First-principles data

[OFR2] HfNi2Cu (I4/mmm), Zr substituting for Hf, 1 in 8 (remark: doubtful: it includes the strain energy of another functional's geometry): energy of substitution = 0.23 eV
[DFT-r2SCAN] rhombohedral CoNi2Zn (R-3m), (10-10) surface plane, 5.8 Å film: work function = 4.56 eV
[DFT-r2SCAN] trigonal BiCsF6Hg (P312), (11-20) surface plane, 9.4 Å film: calculated minimum direct band gap = 3.465 eV
[DFT-PBEsol] hexagonal RbS4TlY2 (P-6m2), (11-20) surface plane, 8.0 Å film: surface energy γ = 0.64 J m-2
[PBEsol+DMFT] tetragonal ordered ScCoGe0.5Si0.5 (P4mm): maximum dynamically screened moment of a d shell in the paramagnetic state = 0.149 μ_B, largest equal-time local magnetic moment of any d shell = 1.398 μ_B, quasiparticle mass enhancement = 1.157
[DFT-HSE06] rhombohedral C3Cr2NTi2 (R-3m), (11-20) surface plane, 7.3 Å film: DOS within ~0.2 eV of EF = 0.282 states/eV per atom
[r2SCAN+D3(BJ)] Nb5B2As (Fmmm): DOS within ~0.4 eV of EF = 0.271 states/eV per atom
[DFT-PBEsol] hcp cobalt (P63/mmc), Be substitutional, 1 in 36: DOS within ~0.4 eV of EF = 1.009 states/eV per atom, spin polarisation near the Fermi level = -42.95 %, largest atomic spin magnetic moment = 1.641 μ_B
[DFT-PBEsol] Sc3Ga, (10-10) film, about 11 Å thick, with Mg for the outermost Sc: DOS within ~0.2 eV of EF = 1.105 states/eV per atom
[rVV10] InGa2AlSe4 (P3m1), Pb substituting for Al (next to 1 In and 3 Se), 1 in 6 (remark: doubtful): M_tot per cell = 0.213 μ_B, largest atomic spin magnetic moment = 0.024 μ_B
[HISS] YRh2NiB (P2/m): DOS within ~0.4 eV of EF = 0.075 states/eV per atom
[PET-OMat-S (machine-learned potential)] orthorhombic BrCl3PdTl2 (Amm2), Se replacing Br, 1 in 4: energy of substitution = 1.65 eV